Calculated properties

With rev-vdW-DF2, we obtain for a 4-layer stack of GaSe in AbbA BccB AbbA BccB stacking (sites lettered from the bottom, anions in capitals) (remark: not checked against measurements) a lattice constant (fixed at the lone layer's) of 3.783 Å, an interlayer binding energy (per interface) of 15.64 meV/Å², an electrostatic potential step (vacuum above minus below) of -24.2 mV and an out-of-plane 2D polarization (positive upward) of -0.214 pC/m. With r2SCAN ΔSCF, we obtain for an O atom (neighbours In at 2.09 Å (which has 5 O), In at 2.17 Å (6 O), In at 2.28 Å (6 O), In at 2.42 Å (6 O)) in amorphous In-Ga-Zn-O (In:Ga:Zn = 3:2:1) (melt-quench model no. 1, without defects) (remark: not checked against measurements; a learned potential made the glass) a core-level O 1s binding-energy shift (relative to its element's mean in the defect-free film) of -0.56 eV. With r2SCAN with semicore states, we obtain for an O atom (bonded to 1 In and 2 Ga at 1.84 to 2.31 Å) in amorphous In-Ga-Zn-O (In:Ga:Zn = 4:2:3) (melt-quench model no. 2, without defects) (remark: such values missed their lab check; a learned potential made the glass) a quadrupole coupling C_Q of ¹⁷O of 5.77 MHz. Calculations on gaseous VCl3(NMe2) with PBE0-D3(BJ) yield a V-Cl distance (centre to ligand) of 2.159 Å, a V-N distance (centre to ligand) of 1.785 Å, an intrinsic atomic orbital charge on the central V of 1.19 e and a Bader charge on the central V of 1.88 e. With transition-state theory with Eckart tunneling on PBE0-D3(BJ)//ωB97X-D3(BJ), we obtain for the gas-phase reaction between MoO₂F₂ and Si₂H₆ yielding the addition product MoO(SiH₃O)(SiH₃)F₂ (remark: not checked against measurements; may be far slower at low pressure) a log10 of the rate constant in cm³ molecule⁻¹ s⁻¹ (100 °C, high-pressure limit) of -29.9, a log10 of the rate constant in cm³ molecule⁻¹ s⁻¹ (200 °C, high-pressure limit) of -26.7, a log10 of the rate constant in cm³ molecule⁻¹ s⁻¹ (300 °C, high-pressure limit) of -24.6 and a log10 of the rate constant in cm³ molecule⁻¹ s⁻¹ (400 °C, high-pressure limit) of -23.1. Calculations on Hf-site Si neighboring an O self-interstitial (Si_Hf–Oᵢ) in baddeleyite-type HfO₂ (charge -1, spin 1/2, about C1 symmetry, nucleus: Hf with 7 O at 2.04 to 2.27 Å, 2.14 Å from the atom with the most spin) with r2SCAN on HSE06 geometries (remark: this charge is never the stable one) yield a net spin on the atom (in its Voronoi cell) of -0.007 electrons. Calculations on interstitial Pd in MgO (Fm-3m) with r2SCAN with HSE06 band edges (remark: a lower state may be missing; less sure for a partly filled d or f shell; the host's gap may be too narrow) yield a transition level above valence band (+2/+1) of 2.16 eV, a transition level below conduction band (+2/+1) of 4.38 eV, a transition level above valence band (+1/0) of 3.12 eV and a transition level below conduction band (+1/0) of 3.42 eV. With r2SCAN+rVV10, we obtain for the reaction O-H* + SiMe3(NC4H8) → O-SiMe3* + pyrrolidine (first ligand exchange) on a-SiO₂ with 4.1 OH/nm² (A = 1.45 nm² per surface cell) (remark: not checked against measurements; one patch of a glass that a learned potential made) an adsorption energy before reaction (negative if bound) of -1.20 eV, a reaction energy (from the separated reactants to the separated products) of -0.97 eV, a reaction energy (from the separated reactants to the adsorbed products, before desorption) of -1.88 eV and a desorption energy of the gaseous product of 0.92 eV.